crystal & system & theory & N–H bond length at the defect [Å] \\
\hline
romarchite (OSn) & H_i-N_O complex, charge 0, C1 but nearly Cs symmetry & HSE06 at r2SCAN's lattice & 1.022 \\